Crystal	Space group	System	Method	Remark	Lowest zone-center optical phonon frequency (negative if imaginary) [cm^-1]
ReFe2In	Fm-3m	-	SevenNet-0 (machine-learned potential)	-	33.46
ordered Ba0.5Ca0.5N2	C2	-1% biaxial strain in the (001) plane	HSE	doubtful: the k-mesh, or the interpolation on it, may be too coarse	124.4
Ca3Mg2Cu2P4	P-3m1	-	GGA-PBEsol	-	76.80
ordered Cd0.5Zn0.5S0.25Se0.75	Amm2	-	PET-MAD-S 1.6 (machine-learned potential)	-	39.72
TaNbP2	Pmm2	-0.75% biaxial strain in the (010) plane	GGA-PBEsol	-	83.33
Ni5Al3	Cmmm	+2% biaxial strain in the (100) plane, other dimensions held	HSE	-	113.6
CuAg2In	I4/mmm	-	GGA-PBEsol	-	85.78
h-BN	P63/mmc	+1.2% shear strain between [11-20] and [0001]	rVV10	-	46.58